DFT results

amorphous HfO2 with a surface fluorine density of 6.7 nm⁻², C atom (bonded to H, 2 C and Ru; one of 7 alike) of intact adsorbed Ru(EtCp)2, surface coverage 0.84 nm⁻² / r2SCAN ΔSCF on r2SCAN+rVV10 geometries (remark: not checked against measurements; one small patch, and a learned potential made the glass; the surface is metastable, as it has a lower form) / core-level C 1s binding-energy shift (relative to C bonded to H, 2 C and Ru in gaseous Ru(EtCp)2, a mean over 7 such atoms) 0.25 eV / initial-state part of the C 1s shift (relative to C bonded to H, 2 C and Ru in gaseous Ru(EtCp)2, a mean over 7 such atoms) 1.08 eV / final-state (screening) part of the C 1s shift (relative to C bonded to H, 2 C and Ru in gaseous Ru(EtCp)2, a mean over 7 such atoms) -0.83 eV
α-cristobalite SiO2(101) with 2.4 OSiMe3 and 2.4 OH per nm², C atom (in a molecule with no bond to the surface; bonded to H and 2 N; C-N 1.32 to 1.35 Å) of intact adsorbed 1,2,4-triazole, coverage 0.61 per nm² / r2SCAN ΔSCF on r2SCAN+rVV10 geometries (remark: not checked against measurements; one of several forms of this termination) / core-level C 1s binding-energy shift (relative to C bonded to H and 2 N in gaseous triazole, 1.32 and 1.36 Å from its heavy neighbours) -0.89 eV / initial-state part of the C 1s shift (relative to C bonded to H and 2 N in gaseous triazole, 1.32 and 1.36 Å from its heavy neighbours) 0.13 eV / final-state (screening) part of the C 1s shift (relative to C bonded to H and 2 N in gaseous triazole, 1.32 and 1.36 Å from its heavy neighbours) -1.02 eV
bare (110)-oriented tungsten surface, C atom (bonded to 3 C, and to W of the surface) of intact adsorbed benzaldehyde, surface coverage 0.88 nm⁻² / r2SCAN ΔSCF on r2SCAN+rVV10 geometries (remark: not checked against measurements) / core-level C 1s binding-energy shift (relative to C bonded to 3 C in gaseous benzaldehyde, after adding the adsorbate-free surface's work function) -1.33 eV / initial-state part of the C 1s shift (relative to C bonded to 3 C in gaseous benzaldehyde, after adding the adsorbate-free surface's work function) 1.55 eV / final-state (screening) part of the C 1s shift (relative to C bonded to 3 C in gaseous benzaldehyde, after adding the adsorbate-free surface's work function) -2.88 eV